Computed values

According to PET-MAD-S 1.6+D3(BJ) (machine-learned potential), SnZrSSe<sub>3</sub> in No. 156 has an E<sub>form</sub> of -1.08 eV atom⁻¹.
At the MACE-MPA-0 (machine-learned potential) level, Nd<sub>2</sub>Li<sub>3</sub>Ag in No. 166 shows an E<sub>form</sub> of -0.03 eV atom⁻¹.
In experiments on NiMnSb (cubic, F-43m), the saturation moment per atom is 1.31 μB (low temperature). At the WC level, NiMnSb in No. 119 (remark: not the ground state) shows a magnetization M of 0.00 Bohr magnetons per atom.
According to PET-MAD-S 1.6 (machine-learned potential), BaSrRuO<sub>4</sub> in No. 107 (under biaxial strain of +2% in the (001) plane) has a strain energy of 9.572 meV/atom and an average in-plane stress (tensile positive) of 5.130 GPa.
According to SevenNet-l3i5 (machine-learned potential), Ba<sub>2</sub>ZrPbO<sub>6</sub> in No. 123 (under biaxial strain of +1.2% in the (001) plane) has a V/N of 16.2 Å³/atom.
According to PW91, GeSi<sub>2</sub> in No. 164 (under biaxial strain of +3.6% in the (0001) plane) has a strain energy of 30.59 meV/atom and an average in-plane stress (tensile positive) of 5.869 GPa.
According to DFT-LDA, cubic perovskite BaMoO<sub>3</sub> in No. 221 has a density of electronic states g(E) within roughly 0.2 eV on either side of the Fermi level of 0.368 states/eV per atom.
According to MACE-MPA-0 (machine-learned potential), Mn<sub>3</sub>SSe<sub>2</sub> in No. 12 has a V/N of 19.1 Å³/atom.